The reaction [C2H3O2]* + Ru(tmm)(CO)3 → [C2H3O2]Ru(tmm)(CO)2* + CO (Ru(tmm)(CO)3 = tricarbonyl(trimethylenemethane)ruthenium) at a full inhibitor layer of acetic acid (bound by AcOH + OH* → C2H3O2* + H2O; 0.7 per nm²) on methylated amorphous SiO₂ with 2.8 Si-CH₃/nm² and 1.4 OH/nm² (model of SiOCH) (surface cell area 1.45 nm², p = 10 Pa) was studied in transition-state theory on ωB97M-V//r2SCAN+rVV10 (remark: not checked against measurements; an unconfirmed saddle; one patch of a glass that a learned potential made; the slab may have a lower form; with estimated vibrations), where its common logarithm of the net per-site reaction rate in s⁻¹ at 150 °C, competition from other reactions ignored equals -17.6, its common logarithm of the net per-site reaction rate in s⁻¹ at 250 °C, competition from other reactions ignored equals -14.3 and its common logarithm of the net per-site reaction rate in s⁻¹ at 350 °C, competition from other reactions ignored equals -12.1.
Within transition-state theory on r2SCAN+rVV10, the reaction [S]* + TaCl5 → Cl* + [S]TaCl4* at a full inhibitor layer of butanethiol (bound by BuSH → C4H9* + S* + ½ H2; 2.7 per nm²) on bare W(110) surface (surface cell area 1.48 nm², p = 10 Pa) (remark: not checked against measurements; an unconfirmed saddle; the product can fall back, so it assumes a further step that takes 1 s; the separated products may be too high; with estimated vibrations) is found to have a common logarithm of the net per-site reaction rate in s⁻¹ at 250 °C, competition from other reactions ignored of -11.2, a common logarithm of the net per-site reaction rate in s⁻¹ at 400 °C, competition from other reactions ignored of -11.9 and a common logarithm of the net per-site reaction rate in s⁻¹ at 550 °C, competition from other reactions ignored of -12.3.
Within transition-state theory on optB88-vdW//r2SCAN+rVV10, the reaction Mo(cht)(CO)3 → Mo(cht)(CO)2* + CO* (Mo(cht)(CO)3 = tricarbonyl(cycloheptatriene)molybdenum) on bare Ru(0001) surface (surface cell area 1.01 nm², p = 10 Pa) (remark: r2SCAN+rVV10 missed its lab check on sticking probabilities; a higher saddle may lie on the way; a lower path may exist; the adsorbed molecule has a nearly broken bond; the product can fall back, so it assumes a further step that takes 1 s) is found to have a common logarithm of the net per-site reaction rate in s⁻¹ at 150 °C, competition from other reactions ignored of -0.9, a common logarithm of the net per-site reaction rate in s⁻¹ at 250 °C, competition from other reactions ignored of -0.6, a common logarithm of the net per-site reaction rate in s⁻¹ at 350 °C, competition from other reactions ignored of -0.3 and a common logarithm of the net per-site reaction rate in s⁻¹ at 450 °C, competition from other reactions ignored of -0.1.
Within transition-state theory on ωB97M-V//r2SCAN+rVV10, the reaction O-H* + Hf(OtBu)4 → O-Hf(OtBu)3* + tBuOH (Hf(OtBu)4 = tetrakis(tert-butoxo)hafnium) on amorphous Al₂O₃ film surface with an areal OH density of 7.2/nm² (surface cell area 2.22 nm², p = 10 Pa) (remark: r2SCAN+rVV10 missed its lab check on sticking probabilities; an approximate top, which may be no true saddle; includes a surface proton's move; one patch of a glass that a learned potential made; other bonds change too; the slab has a lower form) is found to have a common logarithm of the net per-site reaction rate in s⁻¹ at 150 °C, competition from other reactions ignored of 4.1, a common logarithm of the net per-site reaction rate in s⁻¹ at 250 °C, competition from other reactions ignored of 4.0, a common logarithm of the net per-site reaction rate in s⁻¹ at 350 °C, competition from other reactions ignored of 4.0 and a common logarithm of the net per-site reaction rate in s⁻¹ at 450 °C, competition from other reactions ignored of 4.0.
Within transition-state theory on rev-vdW-DF2//r2SCAN+rVV10, the reaction N-H* + RuCp2 → N-Ru(C5H5)* + CpH (RuCp2 = bis(cyclopentadienyl)ruthenium) on amorphous Si₃N₄ film surface with NH₂ and NH site densities of 4.3 and 4.3 nm⁻², respectively (surface cell area 1.16 nm², p = 10 Pa) (remark: this method missed its lab check on sticking probabilities; its edge-sharing tetrahedra may be unusually reactive; one patch of a glass that a learned potential made; the slab has a lower form) is found to have a common logarithm of the net per-site reaction rate in s⁻¹ at 150 °C, competition from other reactions ignored of -20.6, a common logarithm of the net per-site reaction rate in s⁻¹ at 250 °C, competition from other reactions ignored of -16.8, a common logarithm of the net per-site reaction rate in s⁻¹ at 350 °C, competition from other reactions ignored of -14.1 and a common logarithm of the net per-site reaction rate in s⁻¹ at 450 °C, competition from other reactions ignored of -12.2.
The reaction Ru(tmm)(CO)3 → Ru(tmm)(CO)2* + CO* (Ru(tmm)(CO)3 = tricarbonyl(trimethylenemethane)ruthenium) at a full inhibitor layer of pyridine (bound by pyridine → C5H4N* + ½ H2; 4.5 per nm²), less one molecule per cell, on clean TiN(100) surface (surface cell area 1.78 nm², p = 10 Pa) was studied in transition-state theory on rev-vdW-DF2//r2SCAN+rVV10 (remark: not checked against measurements; the product can fall back, so it assumes a further step that takes 1 s; with estimated vibrations), where its common logarithm of the net per-site reaction rate in s⁻¹ at 150 °C, competition from other reactions ignored equals -21.0, its common logarithm of the net per-site reaction rate in s⁻¹ at 250 °C, competition from other reactions ignored equals -18.1 and its common logarithm of the net per-site reaction rate in s⁻¹ at 350 °C, competition from other reactions ignored equals -17.3.
The reaction AlMe3 → AlMe2* + Me* (AlMe3 = trimethylaluminium) on bare Cu(111) (0.88 nm² cell, gas at 10 Pa) was studied in transition-state theory on rev-vdW-DF2//r2SCAN+rVV10 (remark: this method missed its lab check on sticking probabilities; a lower path may exist; the product can fall back, so it assumes a further step that takes 1 s), where its common logarithm of the net per-site reaction rate in s⁻¹ at 150 °C, competition from other reactions ignored equals -4.5, its common logarithm of the net per-site reaction rate in s⁻¹ at 250 °C, competition from other reactions ignored equals -6.1, its common logarithm of the net per-site reaction rate in s⁻¹ at 350 °C, competition from other reactions ignored equals -7.1 and its common logarithm of the net per-site reaction rate in s⁻¹ at 450 °C, competition from other reactions ignored equals -7.8.
Within transition-state theory on HSE06-D3(BJ)//r2SCAN+rVV10, the reaction O-H* + MoCl5 → O-MoCl4* + HCl at a full inhibitor layer of aniline (bound by aniline + OH* → C6H6N* + H2O; 4.2 per nm²), less one molecule per cell, on native copper oxide modeled as Cu₂O(100) with 5.6 bridging OH nm⁻² (surface cell area 1.43 nm², p = 10 Pa) (remark: not checked against measurements; an unconfirmed saddle; its electronic state is in doubt; the adsorbed precursor is ionized, so this holds only at about one per cell; with estimated vibrations) is found to have a common logarithm of the net per-site reaction rate in s⁻¹ at 250 °C, competition from other reactions ignored of 0.4, a common logarithm of the net per-site reaction rate in s⁻¹ at 400 °C, competition from other reactions ignored of 2.8 and a common logarithm of the net per-site reaction rate in s⁻¹ at 550 °C, competition from other reactions ignored of 3.3.
Within transition-state theory on optB88-vdW//r2SCAN+rVV10, the reaction O-H* + MoF6 → O-MoF5* + HF on amorphous MoO3 with 4.1 OH per nm² (a model of molybdenum's native oxide) (1.46 nm² cell, gas at 10 Pa) (remark: r2SCAN+rVV10 missed its lab check on sticking probabilities; a higher saddle may lie on the way; an unconfirmed saddle; an upper limit; from a constrained structure, not a true saddle; one patch of a glass that a learned potential made) is found to have a common logarithm of the net per-site reaction rate in s⁻¹ at 150 °C, competition from other reactions ignored of -9.2, a common logarithm of the net per-site reaction rate in s⁻¹ at 250 °C, competition from other reactions ignored of -7.5, a common logarithm of the net per-site reaction rate in s⁻¹ at 350 °C, competition from other reactions ignored of -6.2 and a common logarithm of the net per-site reaction rate in s⁻¹ at 450 °C, competition from other reactions ignored of -5.3.
Within transition-state theory on r2SCAN+rVV10, the reaction MoCl5 → MoCl4* + Cl* at a full inhibitor layer of butylphosphonic acid (bound by BuPO3H2 + OH* → PC4H10O3* + H2O; 1.4 per nm²), less one molecule per cell, on amorphous WO3 with 4.1 OH per nm² (a model of tungsten's native oxide) (1.46 nm² cell, gas at 10 Pa) (remark: not checked against measurements; an unconfirmed saddle; one patch of a glass that a learned potential made; the product can fall back, so it assumes a further step that takes 1 s; with estimated vibrations) is found to have a common logarithm of the net per-site reaction rate in s⁻¹ at 250 °C, competition from other reactions ignored of -4.0, a common logarithm of the net per-site reaction rate in s⁻¹ at 400 °C, competition from other reactions ignored of -6.1 and a common logarithm of the net per-site reaction rate in s⁻¹ at 550 °C, competition from other reactions ignored of -7.4.
Within transition-state theory on rev-vdW-DF2//r2SCAN+rVV10, the reaction OH* + BuSH → SBu* + H2O (BuSH = butanethiol) on amorphous HfO₂ film surface with an areal OH density of 6.7/nm² (surface cell area 1.19 nm², p = 10 Pa) (remark: this method missed its lab check on sticking probabilities; a lower path may exist; one patch of a glass that a learned potential made; the product can fall back, so it assumes a further step that takes 1 s; with estimated vibrations) is found to have a common logarithm of the net per-site reaction rate in s⁻¹ at 150 °C, competition from other reactions ignored of -8.6, a common logarithm of the net per-site reaction rate in s⁻¹ at 250 °C, competition from other reactions ignored of -6.5, a common logarithm of the net per-site reaction rate in s⁻¹ at 350 °C, competition from other reactions ignored of -5.1 and a common logarithm of the net per-site reaction rate in s⁻¹ at 450 °C, competition from other reactions ignored of -4.0.
The reaction O-H* + MoCl5 → O-MoCl4* + HCl at a full inhibitor layer of butylphosphonic acid (bound by BuPO3H2 + OH* → PC4H10O3* + H2O; 4.7 per nm²), less one molecule per cell, on amorphous Ta₂O₅ film surface with an areal OH density of 4.7/nm² (surface cell area 1.27 nm², p = 10 Pa) was studied in transition-state theory on HSE06-D3(BJ)//r2SCAN+rVV10 (remark: not checked against measurements; from a constrained structure, not a true saddle; one patch of a glass that a learned potential made; other bonds change too; the reference layer relaxed to a lower form; the separated products may be too high; the slab has a lower form; with estimated vibrations), where its common logarithm of the net per-site reaction rate in s⁻¹ at 250 °C, competition from other reactions ignored equals -12.8, its common logarithm of the net per-site reaction rate in s⁻¹ at 400 °C, competition from other reactions ignored equals -10.0 and its common logarithm of the net per-site reaction rate in s⁻¹ at 550 °C, competition from other reactions ignored equals -8.2.
Within transition-state theory on rev-vdW-DF2//r2SCAN+rVV10, the reaction [O]* + MoCl5 → Cl* + [O]MoCl4 at a full inhibitor layer of CF3COOH (bound by CF3COOH → C2OF3* + O* + ½ H2; 3.9 per nm²) on bare Mo(110) surface (surface cell area 1.54 nm², p = 10 Pa) (remark: not checked against measurements; with estimated vibrations) is found to have a common logarithm of the net per-site reaction rate in s⁻¹ at 250 °C, competition from other reactions ignored of -2.7, a common logarithm of the net per-site reaction rate in s⁻¹ at 400 °C, competition from other reactions ignored of -2.3 and a common logarithm of the net per-site reaction rate in s⁻¹ at 550 °C, competition from other reactions ignored of -2.1.
The reaction [C5H7O2]* + MoO2Cl2 → Cl* + [C5H7O2]MoO2Cl* at a full inhibitor layer of acetylacetone (enol) (bound by Hacac + OH* → C5H7O2* + H2O; 3.0 per nm²) on hydroxylated m-ZrO₂(1̄11), bridging OH coverage 4.5 nm⁻² (surface cell area 1.33 nm², p = 10 Pa) was studied in transition-state theory on rev-vdW-DF2//r2SCAN+rVV10 (remark: not checked against measurements; an unconfirmed saddle; the product can fall back, so it assumes a further step that takes 1 s; with estimated vibrations), where its common logarithm of the net per-site reaction rate in s⁻¹ at 250 °C, competition from other reactions ignored equals -12.6, its common logarithm of the net per-site reaction rate in s⁻¹ at 400 °C, competition from other reactions ignored equals -13.1 and its common logarithm of the net per-site reaction rate in s⁻¹ at 550 °C, competition from other reactions ignored equals -13.4.
The reaction Ru(tmm)(CO)3 → Ru(tmm)(CO)2* + CO* (Ru(tmm)(CO)3 = tricarbonyl(trimethylenemethane)ruthenium) at a full inhibitor layer of pyridine (bound by pyridine → C5H4N* + H*; 3.8 per nm²), less one molecule per cell, on clean (001) surface of C54-TiSi₂ (surface cell area 1.57 nm², p = 10 Pa) was studied in transition-state theory on r2SCAN+rVV10 (remark: not checked against measurements; from a constrained structure, not a true saddle; the slab has a lower form; the top may be a constrained point on the way into the layer; with estimated vibrations), where its common logarithm of the net per-site reaction rate in s⁻¹ at 150 °C, competition from other reactions ignored equals -25.8, its common logarithm of the net per-site reaction rate in s⁻¹ at 250 °C, competition from other reactions ignored equals -21.3 and its common logarithm of the net per-site reaction rate in s⁻¹ at 350 °C, competition from other reactions ignored equals -18.2.